{"formula": "an O vacancy with added 2 H near the interface of amorphous SiO2 on amorphous InGaZnO4 (model 2)", "case": "1.2 Å into the amorphous InGaZnO4 from interface 1", "xc": "DFT-HSE06", "remark": "one site in one model; the defect moves or rebonds away from this site; a nearby site is lower; a lower structure may be missing; the passivant doesn't stay bonded at the defect; an unsure charge correction; not checked against measurements", "passivation reaction energy at the midgap Fermi level of amorphous InGaZnO4, chemical potential set by H2 molecules (negative if exothermic) [eV]": -3.65}
{"formula": "a Si dangling bond (backed by three O) with added H near the interface of nitrided SiO2 on Si(001)", "case": "5.9 Å into the amorphous SiO2 from interface 1", "xc": "HISS", "remark": "one site in one model; a lower structure may be missing; the same calculation in HSE06 missed its lab check", "passivation energy relative to H2 molecules (negative if exothermic) with the Fermi level at Si midgap [eV]": -1.93}
{"formula": "substitutional W on an Ga site with added H near the amorphous Al2O3/amorphous InGaZnO4 interface", "case": "at a depth of 0.5 Å in amorphous InGaZnO4 from interface 1", "xc": "DFT-HSE06", "remark": "one site in one model; includes a wider rearrangement of the stack; the passivant doesn't stay bonded at the defect; not checked against measurements", "passivation reaction energy at the midgap Fermi level of amorphous InGaZnO4, chemical potential set by H2 molecules (negative if exothermic) [eV]": -1.03}
{"formula": "V_Zn decorated with H near the a-HfO2/a-InGaZn4O7 interface", "case": "at a depth of 2.2 Å in amorphous InGaZn4O7 from interface 1", "xc": "DFT-r2SCAN", "remark": "one site in one model; includes a wider rearrangement of the stack; the passivant doesn't stay bonded at the defect; its depth differs with its charge; not checked against measurements", "passivation reaction energy at the midgap Fermi level of amorphous InGaZn4O7, chemical potential set by H2 molecules (negative if exothermic) [eV]": -1.81}